DFT results

Calculations on SrPbF4 (space group R-3m) with optB88-vdW yield a formation energy per atom of -3.58 eV per atom.
Calculations on Mo2Se3Te (space group P-3m1) with PET-OMat-S+D3(BJ) (machine-learned potential) yield a formation energy per atom of -0.56 eV per atom.
Calculations on InSc2Y3N6 (space group P3m1) with PBE (remark: doubtful: it includes the strain energy of another functional's geometry) yield a formation energy per atom of -1.46 eV per atom.
With PW91, we obtain for CdCuNiTi (space group P4mm) (remark: doubtful: it includes the strain energy of another functional's geometry) a formation energy per atom of -0.18 eV per atom.
With MACE-MPA-0 (machine-learned potential), we obtain for NiFe4 (space group R-3m) a formation energy per atom of 0.04 eV per atom.
Calculations on Al2Sn2AgPd (space group P-6m2) with PBE yield a formation energy per atom of -0.08 eV per atom.
In the lab, ZrSi2 (Cmcm) shows a formation enthalpy of -159.5 kJ/mol (orthorhombic). Calculations on C49 zirconium disilicide with PBEsol yield a formation energy per atom of -0.76 eV per atom.
Calculations on Sc2PbTe4 (space group R-3m) with LDA yield a formation energy per atom of -0.97 eV per atom.
Calculations on ScIn2AlO6 (space group P-6m2) with PBEsol yield a formation energy per atom of -2.43 eV per atom.
Calculations on ZrGa8 (space group I4/mmm) with LDA (remark: doubtful: it includes the strain energy of another functional's geometry) yield a formation energy per atom of -0.08 eV per atom.
When InSe (phase not stated) is measured, the formation enthalpy is -28 kcal/mol (298 K). With PBE, we obtain for indium monoselenide (space group I4/mcm) a formation energy per atom of -0.45 eV per atom.
Calculations on Ru2LaKSe6 (space group P4/mmm) with PBE yield a formation energy per atom of -0.59 eV per atom.
Calculations on CuLiS (space group F-43m) with PET-OMAD-S (machine-learned potential) yield a formation energy per atom of -0.76 eV per atom.
Calculations on VCaGeO5 (space group C2/c) with PBE+U yield a formation energy per atom of -2.68 eV per atom.
With SevenNet-0 (machine-learned potential), we obtain for SnRuSr2O6 (space group P4/mcc) a formation energy per atom of -1.99 eV per atom.
With PBE, we obtain for Ni3PtSiGe3 (space group Pm) (remark: doubtful: it includes the strain energy of another functional's geometry) a formation energy per atom of -0.38 eV per atom.